Task: estimate the PBE-D3 result for N2 on NaF(001) at −2% strain.
Answer: adsorbate–site distance 2.70 Å and shift of the vacuum level -0.031 eV